First-principles data

crystal  case  functional  remark  result
amorphous indium gallium oxide with an atomic In:Ga ratio of 3:1  O atom (bonded to 4 In at 2.10 to 2.43 Å), defect-free, quenched sample 1  DFT-r2SCAN  such values missed their lab check; a learned potential made the glass; the sign means little, as η is near 1  nuclear quadrupole coupling constant C_Q of ¹⁷O 3.04 MHz; quadrupolar asymmetry 0.90
amorphous-phase InGaZnO4  O atom (bonded to 2 In and 1 Zn; 3.21 Å from the defect) at an O vacancy (charge 0; the missing O was bonded to 1 In, 1 Ga and 1 Zn; nearest metals In at 1.8 Å, Zn at 1.9 Å, Ga at 2.3 Å, In at 2.9 Å and In at 3.5 Å)  DFT-r2SCAN  such values missed their lab check; a learned potential made the glass  nuclear quadrupole coupling constant C_Q of ¹⁷O 4.78 MHz; quadrupolar asymmetry 0.38
amorphous 2:1:1 indium-gallium-zinc oxide  O atom (bonded to 3 In and 1 Zn; 3.12 Å from the defect) at an O vacancy holding one H (charge +1; as H on metal; the missing O was bonded to 3 In and 1 Zn; nearest metals Zn at 1.9 Å, In at 2.1 Å, In at 2.5 Å, In at 2.6 Å and Zn at 3.5 Å)  LAK on r2SCAN geometries  such values missed their lab check; a learned potential made the glass  nuclear quadrupole coupling constant C_Q of ¹⁷O 1.57 MHz
amorphous In-Ga-Zn oxide (In:Ga:Zn = 5:1:6)  O atom (bonded to 2 In and 2 Zn; 3.36 Å from the defect) at an O vacancy holding one H (charge -1; as H on metal; the missing O was bonded to 2 In and 2 Zn; nearest metals Zn at 2.0 Å, Zn at 2.1 Å, In at 2.1 Å, In at 2.3 Å and In at 3.7 Å)  DFT-r2SCAN  such values missed their lab check; a learned potential made the glass; metals trap two of the electrons, and in HSE06 such forms are almost never as stable as charge +1; includes a lasting rearrangement of the glass  nuclear quadrupole coupling constant C_Q of ¹⁷O 3.04 MHz; quadrupolar asymmetry 0.13
amorphous Ga2O3  O atom (bonded to 3 Ga; 2.62 Å from the defect) at an O vacancy holding one H (charge +1; as H on metal; the missing O was bonded to 3 Ga; nearest metals Ga at 1.8 Å, Ga at 1.8 Å, Ga at 2.6 Å, Ga at 3.1 Å and Ga at 3.4 Å)  LAK on r2SCAN geometries  such values missed their lab check; a learned potential made the glass  nuclear quadrupole coupling constant C_Q of ¹⁷O 6.21 MHz
amorphous indium zinc oxide with an atomic In:Zn ratio of 1:1  O atom (bonded to 3 In and 1 Zn; 2.74 Å from the defect) at interstitial H (charge +1; as a hydroxyl; nearest metals Zn at 2.2 Å, Zn at 2.4 Å, Zn at 2.5 Å, In at 2.6 Å and In at 2.7 Å)  LAK on r2SCAN geometries  such values missed their lab check; a learned potential made the glass; includes a lasting rearrangement of the glass  nuclear quadrupole coupling constant C_Q of ¹⁷O 1.90 MHz
amorphous 2:1:3 indium-gallium-zinc oxide  O atom (bonded to 1 In and 3 Zn; 3.55 Å from the defect) at interstitial H (charge +1; as a hydroxyl; nearest metals Zn at 2.3 Å, Zn at 2.4 Å, Ga at 2.5 Å, In at 2.9 Å and In at 2.9 Å)  DFT-r2SCAN  such values missed their lab check; a learned potential made the glass  nuclear quadrupole coupling constant C_Q of ¹⁷O 1.47 MHz; quadrupolar asymmetry 0.35
amorphous indium zinc oxide with an atomic In:Zn ratio of 1:2  O atom (bonded to 3 In and 1 Zn; 2.94 Å from the defect) at an O vacancy holding two H (charge +2; as one H on metal and a hydroxyl; the missing O was bonded to 2 In and 2 Zn; nearest metals Zn at 1.9 Å, In at 2.0 Å, In at 2.3 Å, Zn at 3.0 Å and Zn at 3.5 Å)  HSE06 on r2SCAN geometries  such values missed their lab check; a learned potential made the glass  nuclear quadrupole coupling constant C_Q of ¹⁷O 2.29 MHz
amorphous indium zinc oxide with an atomic In:Zn ratio of 1:3  O atom (bonded to 4 Zn at 1.93 to 2.39 Å), defect-free, quenched sample 2  HSE06 on r2SCAN geometries  such values missed their lab check; a learned potential made the glass  nuclear quadrupole coupling constant C_Q of ¹⁷O -1.34 MHz
amorphous gallium zinc oxide with an atomic Ga:Zn ratio of 1:2  O atom (bonded to 4 Zn; 3.88 Å from the defect) at interstitial H (charge +1; as a hydroxyl; nearest metals Ga at 2.4 Å, Zn at 2.5 Å, Zn at 2.5 Å, Zn at 2.6 Å and Zn at 2.8 Å)  LAK on r2SCAN geometries  such values missed their lab check; a learned potential made the glass; includes a lasting rearrangement of the glass  nuclear quadrupole coupling constant C_Q of ¹⁷O -1.84 MHz
amorphous 2:1:2 indium-gallium-zinc oxide  O atom (bonded to 3 In and 1 Zn at 1.97 to 2.35 Å), defect-free, quenched sample 3  DFT-r2SCAN  such values missed their lab check; a learned potential made the glass  nuclear quadrupole coupling constant C_Q of ¹⁷O 2.88 MHz; quadrupolar asymmetry 0.21
amorphous 2:3:1 indium-gallium-zinc oxide  O atom (bonded to 1 In, 1 Ga and 1 Zn at 1.80 to 2.16 Å), defect-free, quenched sample 1  r2SCAN with semicore states  such values missed their lab check; a learned potential made the glass  nuclear quadrupole coupling constant C_Q of ¹⁷O 4.20 MHz